Simulation summary

Calculations on PbZr3Si4O16 in C222 with r²SCAN+rVV10 yield a formation energy of -3.10 eV/atom.
Calculations on zirconium chloride (ZrCl₄) in Pca2₁ with r²SCAN+rVV10 yield a formation energy of -2.16 eV/atom. When ZrCl4 (P2/c) is measured, the formation enthalpy is -980.5 kJ/mol (single crystal, 298 K).
With DFT-r2SCAN, we obtain for Ho₄Ru₄Ir₄Si₈H in Fmm2 (non-spin-polarized) a formation energy of -1.04 eV/atom.
With HSE06+D3, we obtain for CdAlI₄ in P1̄ a formation energy of -0.64 eV/atom.
Calculations on CaHfIr₂ in Cmcm with r²SCAN+rVV10 yield a formation energy of -0.62 eV/atom.
With DFT-r2SCAN, we obtain for Zr₃Si₄Te₂ in I4/mmm a formation energy of -0.74 eV/atom.
With DFT-r2SCAN, we obtain for KAlGe in P4/nmm a formation energy of -0.28 eV/atom.
Calculations on Na₂B₃N₃S in P321 with r²SCAN+rVV10 yield a formation energy of -1.29 eV/atom.